Calculated properties

When the aqueous cleavage of the Si-N bond of Si(OH)2-NH in the ring Si(OH)2NH(SiH2NH)3 (a cluster model of silicon nitride) by water (model with 3 extra explicit waters, reacting associatively in pure water) is calculated with r2SCAN-D4/SMD//B3LYP-D4 (remark: this method missed its lab check), the Gibbs energy of the reactant complex relative to the separated reactants (25 °C) is 6.3 kJ/mol, the Gibbs energy of the first transition state relative to the separated reactants (Si-O forms, 25 °C) is 59.3 kJ/mol, the Gibbs energy of the first intermediate relative to the separated reactants (adduct, 25 °C) is 55.2 kJ/mol, the Gibbs energy of the second transition state relative to the separated reactants (3 H transfers, 25 °C) is 69.2 kJ/mol, the Gibbs energy of the second intermediate relative to the separated reactants (adduct, 25 °C) is 36.5 kJ/mol and the Gibbs energy of the third transition state relative to the separated reactants (Si-N breaks, 25 °C) is 39.2 kJ/mol.

When an N atom (bonded to 2 C) of gaseous methyl isocyanide (CNMe) (single molecule in vacuum) is calculated with HSE06 ΔSCF on r2SCAN+rVV10 geometries, the core-level N 1s binding energy (from the vacuum level, calibrated to one measured line) is 406.64 eV and the core-level N 1s binding-energy shift (relative to N bonded to 3 H in gaseous NH3) is 1.12 eV.

We ran B3LYP-D4/C-PCM on the second transition state in the aqueous cleavage of the Si-F bond of SiF3-F by H3PO4 (3 further explicit waters, etchant at 1 mol/L, associative path; at this point: Si-O forms) and found that its Si-F distance (bond to the leaving group) is 1.680 Å, its magnitude of the imaginary frequency is 72 cm-1, its Si-O distance (forming bond) is 2.975 Å and its angle between the forming bond and the bond to the leaving group is 79 degrees.

When a Zn atom (bonded to 4 O and 1 H; to 5 O without the defect; 1.81 Å from the defect) at interstitial H (charge -1; as H on metal; nearest metals Zn at 1.7 Å, Zn at 1.8 Å, Zn at 1.9 Å, Ga at 3.1 Å and Ga at 3.5 Å) in amorphous gallium zinc oxide with an atomic Ga:Zn ratio of 2:1 is calculated with r2SCAN meta-GGA (remark: not checked against measurements; a learned potential made the glass; usually not the lowest form at this charge; includes a lasting rearrangement of the glass; without the cell's charged background, about 0.2 eV higher per unit of positive charge; with the core hole its sign may differ), the initial-state Zn 1s binding-energy shift (relative to its element's mean in the defect-free film) is 0.30 eV and the initial-state Zn 1s binding-energy shift (relative to the same atom without the defect) is 0.73 eV.

We ran r2SCAN ΔSCF on r2SCAN+rVV10 geometries on an Al atom (in AlCl; bonded to Cl, and to 3 O of the surface) of the adsorbed product of the step O-H* + O-AlMeCl* → (O)2AlCl* + CH4 (earlier: AlMe2Cl monomer binds at O-H and loses Me as CH4) on amorphous SiO$_2$ surface at a coverage of 4.1 OH per nm² (adsorbed at a surface density of 0.69 × 10¹⁴ per cm²) (remark: not checked against measurements; one small patch, and a learned potential made the glass; the surface is metastable, as it has a lower form; the product may have lower forms) and found that its core-level Al 2p3/2 binding-energy shift (relative to Al bonded to 2 C and Cl in gaseous AlMe2Cl) is 0.49 eV, its initial-state part of the Al 2p3/2 shift (relative to Al bonded to 2 C and Cl in gaseous AlMe2Cl) is 1.08 eV and its final-state (screening) part of the Al 2p3/2 shift (relative to Al bonded to 2 C and Cl in gaseous AlMe2Cl) is -0.59 eV.

When an In atom (with a share of the trapped electrons; neighbours O at 2.12, 2.35 and 2.44 Å; nearest metal Zn at 2.85 Å; 2.89 Å from the defect) at interstitial H (charge -1; as a hydroxyl; nearest metals Zn at 2.3 Å, Zn at 2.5 Å, Zn at 2.6 Å, In at 2.9 Å and Zn at 2.9 Å) in amorphous InGaZnO_x (In/Ga/Zn molar ratio 1/1/2) is calculated with r2SCAN meta-GGA (remark: such values missed their lab check, which had only other elements; a learned potential made the glass; it may ionize in a larger cell; metals trap two of the electrons, and in HSE06 such forms are almost never as stable as charge +1; includes a lasting rearrangement of the glass), the quadrupole coupling C_Q of ¹¹⁵In is -364 MHz and the field-gradient asymmetry η is 0.20.

When the gas-phase reaction SiCl(CH3)3 → SiCl(CH2)(CH3)2 + H is calculated with a collision-limit estimate on r2SCAN-D4//PBE0-D3(BJ) with Lindemann falloff (remark: not checked against measurements), the log10 of an upper bound on the rate constant in s⁻¹ (300 °C, in 100 Pa of N2) is -19.5.

When Ni$_2$AuSn$_4$ [R$\bar{3}$m, no. 166] (r2SCAN-optimized geometry) is calculated with r2SCAN meta-GGA, the mean Fermi velocity is 8.92 ×10⁵ m/s.

When nitrogen substituting for oxygen in amorphous indium gallium zinc oxide (In:Ga:Zn = 3:2:1) (O site originally coordinated by two Ga at 1.88 and 1.89 Å and two In at 2.25 and 2.29 Å) is calculated with r2SCAN meta-GGA (remark: a learned potential made the glass; not checked against measurements, and a related check on crystals missed; one site in one model), the reaction energy of filling the O vacancy (negative if favourable) (from ½N2, charge 0 when empty and -1 when filled, Fermi level at the conduction band minimum) is 0.21 eV and the reaction energy of filling the O vacancy (negative if favourable) (from ½N2, charge +2 when empty and -1 when filled, Fermi level at the conduction band minimum) is 0.14 eV.

We ran r2SCAN meta-GGA on monoclinic HfO$_2$, space group P21/c, doped with barium (3.12% of cation sites) and containing 1.56% compensating oxygen vacancies (epitaxial constraint: polar phase (001), biaxial strain +2%, orientation of lowest energy for this phase, 1 SQS, Hf$_{31}$BaO$_{63}$) (remark: not checked against measurements) and found that its theoretical band gap (counting any defect levels) is 4.58 eV.

When the band of the antisymmetric P-H stretch of PH2 bonded to Si (one mode per cell) at the reacting site after the step PH3(g) → PH2* + H* (at two neighbouring top atoms (bare Si and bare Si)) on otherwise hydrogen-terminated Si(111) surface (supercell cross-section 1.2 nm²) is calculated with r2SCAN+rVV10 (remark: the product may have lower forms), the harmonic wavenumber is 2373 cm-1, the anharmonic wavenumber (Morse estimate) is 2282 cm-1 and the harmonic wavenumber with D in place of H is 1706 cm-1.

When a Ga atom (bonded to 4 O at 1.81 to 1.90 Å) in amorphous InGaZnO_x (In/Ga/Zn molar ratio 2/2/1) (undefected host, quenched structure no. 2) is calculated with r2SCAN meta-GGA (remark: such values missed their lab check; a learned potential made the glass), the quadrupole coupling C_Q of ⁷¹Ga is 21.0 MHz and the field-gradient asymmetry η is 0.79.

When t-BaTiO$_3$(001) (space group P4mm) between TiC(001) electrodes in short circuit (16 cation planes thick, ending in TiO2 below and BaO above, rock-salt TiC strained to fit the film, abrupt single-domain model, polarized toward the top interface) is calculated with RPBE on r2SCAN+rVV10 geometries (remark: not checked against measurements; the electrode is strained by up to 8.2%; a band edge may be pinned at the Fermi level), the out-of-plane electric field in the film (negative if it opposes the polarization) is -1.4 MV/cm.

When the gas-phase ion-pair formation e⁻ + HfCl(OMe)2 → HfCl(OMe)⁺ + OCH3⁻ + e⁻ is calculated with PBE0-D3(BJ)//ωB97X-D3(BJ) (remark: not checked against measurements), the thermochemical threshold energy at 0 K is 10.32 eV.

We ran ωB97M-V//r2SCAN+rVV10 on the reaction O-H* + InCp → O-In* + CpH (first ligand exchange) on (010)-oriented β-Ga$_2$O$_3$ with a hydroxylated surface, 5.8 terminal and 5.8 bridge-bonded OH per nm² (periodic surface cell, 1.37 nm²) (remark: r2SCAN+rVV10 missed its lab check on barriers) and found that its activation barrier (from the adsorbed state) is 0.91 eV, its transition-state energy (relative to the separated reactants) is 0.17 eV, its reverse barrier (from the adsorbed products) is 1.15 eV and its overall barrier (largest rise from any state to a later one, desorption included) is 0.91 eV.

We ran HISS on $\mathrm{P_{O}}$ in baddeleyite-type HfO$_2$ (at the O site with 3 Hf neighbors (average distance 2.08 Å), spin moment 1 μB in the +6 charge state and 0 μB in the +5 charge state, with the +5 charge state in a metastable structure) (remark: it has rearranged away from the named sites; one charge is never the lowest (negative U); an unsure charge correction; such values missed their lab check) and found that its vertical emission energy if radiative (electron capture at charge +6) is 2.24 eV.

We ran ωB97M-V/C-PCM//B3LYP-D4 on Ge-Ge scission by OH⁻(aq) (Ge model cluster: GeH$_2$(GeH$_3$)-GeH$_3$) (with 3 extra water molecules treated explicitly, 1 mol L⁻¹ etchant, direct pathway involving no adduct) (remark: this method missed its lab check; ωB97M-V's barriers for Ge and SiGe are far above those from measured etch rates) and found that its Gibbs energy barrier at 25 °C (largest rise from the reactants or any minimum reached first) is 101.6 kJ/mol and its log10 of the Eyring rate per bond in s⁻¹ (25 °C, 1 mol/L of etchant) is -5.0.

We ran harmonic transition-state theory on r2SCAN+rVV10//rev-vdW-DF2 on the reaction Ru(CH2CHCHCH2)(PhEt)* → Ru(cyclo[C(CH2CH2)CHCHCHCHCH])(CH2CHCHCH2)* + H* on Ru(10-15) (PhEt: ethylbenzene) (remark: the same calculation in rev-vdW-DF2 missed its lab check on barriers; a bond is so stretched that an adsorbate may be little more than its pieces; DFT didn't follow the whole path; further bonds break past the saddle) and found that its log10 of the backward rate constant in s⁻¹ (300 °C, per site at unit coverages) is -7.1.

When the reaction Mo(Cp)* + O* → Mo* + cyclo[CH(O)CHCHCHCH]* on Mo(321) is calculated with r2SCAN+rVV10//rev-vdW-DF2 (remark: this method puts whole depositions too far uphill), the reaction energy (each species adsorbed separately) is 1.86 eV.

When *Al(CH$_3$)I → *Al(CH$_3$) + *I on the Al/Sc-terminated Al$_3$Sc(111) facet is calculated with harmonic transition-state theory on r2SCAN+rVV10//rev-vdW-DF2 (remark: the same calculation in rev-vdW-DF2 missed its lab check on barriers), the log10 of the forward rate constant in s⁻¹ (200 °C) is 12.1, the log10 of the forward rate constant in s⁻¹ (300 °C) is 12.2, the log10 of the forward rate constant in s⁻¹ (400 °C) is 12.2 and the log10 of the backward rate constant in s⁻¹ (300 °C, per site at unit coverages) is 10.1.

We ran r2SCAN on HSE06 geometries on $\mathrm{Hg_{Ga}}$ in InGaZnO$_4$ [P2/m, no. 10] (Ga and Zn ordered in rows, charge 0, spin 1/2, about Cs symmetry, nucleus: Zn with 5 O at 1.98 to 2.18 Å, 2.07 Å from the atom with the most spin, mean of 2 alike) and found that its quadrupole coupling eQVzz/h of ⁶⁷Zn is 14.5 MHz and its net spin on the atom (in its Voronoi cell) is 0.003 electrons.

When the gas-phase ion-pair formation e⁻ + AuMe(CNMe) → AuMe⁺ + CNMe⁻ (as loosely held pieces) + e⁻ (CNMe: methyl isocyanide) is calculated with CCSD(T)//ωB97X-D3(BJ) (remark: not checked against measurements), the thermochemical threshold energy at 0 K is 11.42 eV.

When interfacial W in the Mo(110)/Ti-TiN(111) coincidence interface (Ti-terminated TiN) (Γ = 1/0.98 atoms/nm², 14:13 interface supercell, twisted by 0.8°, TiN lattice strained 0.2% and -2.7%) is calculated with r2SCAN meta-GGA (remark: this method missed its lab check; an idealized interface, with no sites tried inside the TiN), the Rice-Wang change in the work of separation per solute atom (negative if embrittling) (solute on the Mo fracture surface) is 0.01 eV and the change in the work of separation per area (solute on the Mo fracture surface) is 0.00 J/m².

When an O atom (bonded to 3 In; 3.42 Å from the defect) at an O vacancy (charge 0; the missing O was bonded to 1 In and 2 Ga; nearest metals Ga at 1.6 Å, Ga at 1.9 Å, In at 2.0 Å, Ga at 3.2 Å and In at 3.2 Å) in amorphous indium gallium oxide with an atomic In:Ga ratio of 3:1 is calculated with r2SCAN meta-GGA (remark: not checked against measurements; a learned potential made the glass; with the core hole its sign may differ), the initial-state O 1s binding-energy shift (relative to its element's mean in the defect-free film) is -0.62 eV and the initial-state O 1s binding-energy shift (relative to the same atom without the defect) is -0.14 eV.

When an O-vacancy defect near the Hf$_{0.5}$Zr$_{0.5}$O$_2$(100) (orthorhombic)/SiO$_2$ (amorphous) interface (0.3 Å into the orthorhombic Hf0.5Zr0.5O2 from interface 1, at a site bonded to 1 Hf + 1 Si + 1 Zr) is calculated with HSE06 hybrid DFT (remark: one site in one model; shallow levels aren't counted), the stable charge with the Fermi level at the VBM of orthorhombic Hf0.5Zr0.5O2 is 2 e and the stable charge with the Fermi level at the CBM of orthorhombic Hf0.5Zr0.5O2 is -2 e.

When Fe on In's site in bixbyite In2O3 [Ia-3] (charge 0, spin 5/2, on the In site with 6 O at a mean 2.19 Å, about C2 symmetry, nucleus: In with 6 O at 2.17 to 2.21 Å, 3.8 Å from the atom with the most spin, mean of 2 alike) is calculated with HSE06 hybrid DFT (remark: the isotropic part lacks core polarization), the principal ¹¹⁵In hyperfine value (smallest in size) is 2.33 MHz, the principal ¹¹⁵In hyperfine value (middle in size) is 2.50 MHz and the principal ¹¹⁵In hyperfine value (largest in size) is 4.29 MHz.

When H at an interstitial site in amorphous In-Ga oxide (In:Ga = 2:1 at. ratio) (mean value over the sites) is calculated with DD-PBE0 (remark: a learned potential made the glass; not checked against measurements), the transition level below conduction band (+1/-1, counting only the hydride at -1) is -0.81 eV.

When Mn/1T-ZrS$_2$ monolayer with one upper-face S monovacancy (one Mn atom, no substrate) is calculated with r2SCAN+rVV10 (remark: this method missed its lab check), the energy relative to the free atom (at the transition state for passing through) is -0.80 eV, the energy relative to bulk Mn (at the transition state for passing through) is 2.65 eV and the energy relative to an adatom on the pristine sheet (at the transition state for passing through) is 2.00 eV.

We ran HSE06 ΔSCF on r2SCAN+rVV10 geometries on a Zr atom (in C9H17N2Zr; bonded to 2 N and 5 C, and to 2 O of the surface) of the adsorbed product of the step O-H* + ZrCp(NMe2)3 → O-Zr(C5H5)(NMe2)2* + HNMe2 on hydroxylated hexagonal La$_2$O$_3$(0001) surface at a coverage of 10.0 OH nm⁻² (adsorbed at a surface density of 0.83 × 10¹⁴ per cm²) (remark: not checked against measurements; one of several forms of this termination; the surface is metastable, as it has a lower form; the product may have lower forms; a little less sure, as it converged slowly; less sure for a transition metal in a compound) and found that its core-level Zr 3d5/2 binding-energy shift (relative to Zr bonded to 3 N and 5 C in gaseous ZrCp(NMe2)3) is -0.94 eV.

We ran ωB97M-V//ωB97X-D3(BJ) on the metathesis reaction Co(CH$_2$CHCH$_2$)(CO)$_3$ + SiH$_2$Cl$_2$ → CoH(CO)$_3$ + SiHCl$_2$CH$_2$CHCH$_2$ in the gas phase and found that its Eckart tunneling factor at the highest transition state (100 °C) is 1, its Eckart tunneling factor at the highest transition state (200 °C) is 1, its Eckart tunneling factor at the highest transition state (300 °C) is 1 and its Eckart tunneling factor at the highest transition state (400 °C) is 1.

We ran RPBE//rev-vdW-DF2 on the reaction Rh(C2H4)2(Cp)* → Rh(cyclo[CCHCHCHCH])(C2H4)2* + H* on Rh(111) precovered with 5.1 O per nm² (1.57 nm² cell) (remark: any barrier to entering the layer is left out) and found that its energy of the transition state relative to the gas-phase reactant is 0.82 eV.

When a C atom (bonded to 3 H and C; one of 6 alike) of intact adsorbed SiH2(NHtBu)2 on adsorbate-free (111) surface of CoSi$_2$ with Si/Co/Si as its top three atomic layers (adsorbed at a surface density of 0.91 × 10¹⁴ per cm²) is calculated with r2SCAN+rVV10 (remark: at best metastable, as a reacted form is lower), the bond length C-H is 1.09 Å, the bond length C-C is 1.52 Å and the height above the adsorbate-free surface's top heavy atom is 3.1 Å.